We ran r2SCAN on amorphous Cu31Zr27Zn26Si16 (remark: a learned potential made the glass; some cells are partly ordered) and found that its KG electrical resistivity at 300 K is 204 μΩ cm.
When amorphous Ni69Si19Mg12 is calculated with r2SCAN (remark: a learned potential made the glass), the KG electrical resistivity at 300 K is 103 μΩ cm.
When zirconium-tantalum-copper-phosphorus glass (51 at.% Zr, 19 at.% Ta, 10 at.% Cu and 20 at.% P) is calculated with r2SCAN (remark: a learned potential made the glass), the KG electrical resistivity at 300 K is 191 μΩ cm.
When nickel-hafnium-silicon glass (66 at.% Ni, 28 at.% Hf and 6 at.% Si) is calculated with r2SCAN (remark: a learned potential made the glass), the KG electrical resistivity at 300 K is 167 μΩ cm.
When amorphous W57B31Mo12 is calculated with r2SCAN (remark: a learned potential made the glass), the KG electrical resistivity at 300 K is 157 μΩ cm.
When amorphous Ta52Mo38Ni10 is calculated with r2SCAN (remark: a learned potential made the glass; some cells are partly ordered), the KG electrical resistivity at 300 K is 128 μΩ cm.
When zirconium-iridium-silicon-boron glass (56 at.% Zr, 14 at.% Ir, 5 at.% Si and 25 at.% B) is calculated with r2SCAN (remark: a learned potential made the glass), the KG electrical resistivity at 300 K is 208 μΩ cm.
We ran r2SCAN on molybdenum-tungsten-boron glass (41 at.% Mo, 19 at.% W and 40 at.% B) (remark: a learned potential made the glass) and found that its KG electrical resistivity at 300 K is 154 μΩ cm.
We ran r2SCAN on amorphous W55B40Ta5 (remark: a learned potential made the glass) and found that its KG electrical resistivity at 300 K is 170 μΩ cm.
We ran r2SCAN on nickel-tantalum-boron glass (50 at.% Ni, 15 at.% Ta and 35 at.% B) (remark: a learned potential made the glass) and found that its KG electrical resistivity at 300 K is 180 μΩ cm.
When Ca₇La₃ glass is calculated with r2SCAN (remark: a learned potential made the glass; some cells are partly ordered), the KG electrical resistivity at 300 K is 166 μΩ cm.
When amorphous Ir39Ti33Zr28 is calculated with r2SCAN (remark: a learned potential made the glass), the KG electrical resistivity at 300 K is 192 μΩ cm.